We ran HSE on PaNa3S4 (P2/c) and found that its theoretical direct gap E_g^dir is 3.02 eV, its theoretical E_gap with SO coupling is 2.87 eV and its theoretical spin-orbit-corrected direct band-gap energy is 2.90 eV.
We ran r²SCAN on Ni4Rh7Ir (P-1) and found that its Ni 3d orbital occupancy per atom is 8.7, its occupied Ni 3d band center relative to the Fermi level is -2.12 eV, its Rh 4d orbital occupancy per atom is 8.2, its occupied Rh 4d band center relative to the Fermi level is -3.09 eV, its Ir 5d orbital occupancy per atom is 7.8 and its occupied Ir 5d band center relative to the Fermi level is -3.65 eV.